Computed values

compound, space group, method, distance to the next valence band of its spin [eV]
Li2PbNpS4, P2/m, r2SCAN, 0.10
Na₂Fe₃P₃O₁₂, "C2/c, monoclinic", r²SCAN+U, 0.00
Fr₂NpBr₆ (francium neptunium bromide), "Fm-3m, cubic", r²SCAN+rVV10, 0.00
RaCuFeF₇ (radium copper iron fluoride), "C2, monoclinic", r²SCAN+U, 0.00
EuThSi2O7, C2, r2SCAN, 0.00
Cr₃O₄ (chromium oxide), "I4₁/amd, tetragonal", r²SCAN+U, 0.05
Na₂MnRh₂S₆ (sodium manganese rhodium sulfide), "C2/m, monoclinic", r2SCAN, 0.06
Mn₃Cr₂SnP₆O₂₄, "P1, triclinic", r²SCAN+U, 0.05